amorphous phase of In-Ga-Zn-O with 1:3:6 cation stoichiometry, O atom (bonded to 1 Ga and 2 Zn; 2.77 Å from the defect) at interstitial H (charge -1; as H on metal; nearest metals Zn at 1.6 Å, Zn at 1.7 Å, Ga at 2.3 Å, Zn at 2.9 Å and Zn at 3.0 Å) | HSE06 on r²SCAN geometries (remark: such values missed their lab check; a learned potential made the glass; usually not the lowest form at this charge) | ¹⁷O QCC (C_Q): 4.97 MHz